We ran vdW-DF-cx on monoclinic zirconium oxide(010) surface (5.2 Å film) (remark: doubtful: it includes the strain energy of another functional's geometry) and found that its specific surface energy is 2.7 J/m². Experimentally, ZrO2 (monoclinic, P21/c) has a mean surface energy of 2.9 J/m² (surface enthalpy, hydrated surface, averaged over facets, calorimetry on nanoparticles).

When CoFe(010) surface (space group Cmmm) (11.9 Å film) is calculated with EAM (force field), the specific surface energy is 1.8 J/m².

We ran PET-OMat-S+D3(BJ) (machine-learned potential) on a 2D sheet of TiSnPtSe6 (space group Cm) (3 layers) and found that its cleavage energy is 0.5 J/m².

When Pt substituting for Fe in Ni3Fe (space group I4/mmm) (1 in 8) is calculated with DFT (PBE), the ΔE_sub is 0.0 eV.